Os migration by the vacancy mechanism in NbC [Fm-3m] (on C's site, paired with a vacancy of C) was studied in r²SCAN, where its Bader charge on Os in the most stable configuration equals -1.34 e, its Os magnetic moment in the lowest-energy configuration equals 0 μB, its ΔV_rel (ground state) equals 14.0 Å^3 and its shortest Os–Nb interatomic distance in the most stable configuration equals 2.43 angstrom. Within r²SCAN, Os migration by the interstitial mechanism in NiSi [Pnma] (axes b < a < c) is found to have a Bader charge on Os in the most stable configuration of -1.64 e, an Os magnetic moment in the lowest-energy configuration of 0 μB, a ΔV_rel (ground state) of 19.2 Å^3, a shortest Os–Si interatomic distance in the most stable configuration of 2.32 angstrom and a shortest Os–Ni interatomic distance in the most stable configuration of 2.61 angstrom. Within r²SCAN, osmium diffusion by exchange with a vacancy in WC [P-6m2, No. 187] (on C's site, paired with a vacancy of C) is found to have a Bader charge on Os in the most stable configuration of -0.58 e, an Os magnetic moment in the lowest-energy configuration of 0 μB, a ΔV_rel (ground state) of 12.5 Å^3, a shortest Os–W interatomic distance in the most stable configuration of 2.39 angstrom and a shortest Os–C interatomic distance in the most stable configuration of 2.39 angstrom. Within r²SCAN, interstitial Os in ZrSi2 [Cmcm] is found to have an Os Bader charge of -2.79 e, an atomic magnetic moment of osmium of 0 μB, a defect relaxation volume of 18.9 Å^3, a closest Os-Si contact of 2.31 angstrom and a closest Os-Zr contact of 2.94 angstrom.